Simulation summary

r2SCAN with semicore states gives an O atom (bonded to 3 Ga at 1.85 to 1.93 Å) (the higher in coupling of 2 such) in amorphous Ga2O3 (a-Ga2O3) (melt-quench model no. 3, without defects) (remark: such values missed their lab check; a learned potential made the glass) a nuclear quadrupole coupling constant C_Q of ¹⁷O of 5.89 MHz.

LAK on r2SCAN geometries predicts that an O atom (bonded to 1 Ga and 2 Zn; 3.42 Å from the defect) at interstitial H (charge +1; as a hydroxyl; nearest metals In at 2.6 Å, Zn at 2.7 Å, In at 2.8 Å, Ga at 3.0 Å and In at 3.1 Å) in low-density amorphous InGaZnO4 (5.53 g/cm³) (remark: such values missed their lab check; a learned potential made the glass) has a nuclear quadrupole coupling constant C_Q of ¹⁷O of 3.51 MHz.

HSE06 on r2SCAN geometries predicts that an O atom (bonded to 3 In at 2.04 to 2.08 Å) in amorphous 4:1:1 indium-gallium-zinc oxide (melt-quench model no. 1, without defects) (remark: such values missed their lab check; a learned potential made the glass) has a nuclear quadrupole coupling constant C_Q of ¹⁷O of 5.25 MHz.

HSE06 on r2SCAN geometries predicts that an O atom (bonded to 2 Ga; to 3 Ga without the defect; 1.82 Å from the defect) at an O vacancy (charge 0; the missing O was bonded to 3 Ga; nearest metals Ga at 1.5 Å, Ga at 1.8 Å, Ga at 2.1 Å, Ga at 3.2 Å and Ga at 3.5 Å) in amorphous In-Ga-O with In:Ga = 1:5 (remark: such values missed their lab check; a learned potential made the glass) has a nuclear quadrupole coupling constant C_Q of ¹⁷O of -6.94 MHz.